First-principles data

According to DFT-r2SCAN, VPd2Pt5 [Pbam] has a quadrupole coupling size (Pd) of 41.3 MHz and a highest NQR line (Pd) of 12.4 MHz. According to r2SCAN+rVV10, Rb4Re6S13 [C2/c] has an energy of formation of -0.9 eV per atom. At the DFT-r2SCAN level, Pd₈InSb₂ [C2/m] shows a states at the Fermi level of 0.37 per eV per atom. According to DFT-r2SCAN, Sc8Fe2Zn [Imm2] has an energy of formation of 0.0 eV per atom. According to r2SCAN+rVV10, Np-237 Mossbauer data on CsPdNpSe₃ [Cmcm] has an isomer shift against NpAl2 (Np) of 3 mm/s. At the r2SCAN+U level, NaMnAs₂O₇ [C2] shows a volume of 12 Å³ per atom. According to r2SCAN+U, CsPb2PuO6 [R3] has an electrons per atom (filled shells, Cs 5p) of 5.9, a band centre from the valence band top (filled shells, Cs 5p) of -7.17 eV, an electrons per atom (filled shells, Pb 6s) of 1.7, a band centre from the valence band top (filled shells, Pb 6s) of -5.61 eV, an electrons per atom (filled shells, Pb 6p) of 0.9 and a band centre from the valence band top (filled shells, Pb 6p) of -2.78 eV. At the DFT-r2SCAN level, K₂NpTa₃O₁₂ [R-3m] shows a r2SCAN gap without the coupling of 0.95 eV. According to DFT-r2SCAN, Cr₂NiPt₉ [P4/mmm] has a net moment of 0.0 μB per atom. According to r2SCAN+U, Mn5Si2O10 [P21/c] has an electron mass (at 8° from c) of 8.1 m_e, an electron mass (along b) of 9.3 m_e and an electron mass (at 8° from the normal to the bc plane) of 17 m_e. According to r2SCAN+U, Ce₆PuO₁₂ [R-3] has a resistivity times mean free path along worst axis of 116 ×10⁻¹⁶ Ω m² and a spin polarisation of current of 100 %. At the r2SCAN+rVV10 level, Cu2CrS4 [I-42m] shows a gap slope with pressure of 15.5 meV/GPa, a calculated gap slope with log volume of -0.43 eV, a calculated least direct gap slope with log volume of -0.15 eV and a hydrostatic bulk modulus of 28.0 GPa. According to DFT-r2SCAN, Ca2NpIr3 [R-3m] has a wavelength (dip in reflectance) of 630 nm and a reflectance (dip in reflectance) of 50 %. According to DFT-r2SCAN, Mn23B2C4 [Imm2] has a volume of 11 Å³ per atom. At the DFT-r2SCAN level, FeCo₂Ir₉ [P4/mmm] shows a net moment of 0.0 μB per atom. According to DFT-r2SCAN, La₂Ni₄P₃ [I-4m2] has a mean interband ε2 from 800 to 2500 nm of 27.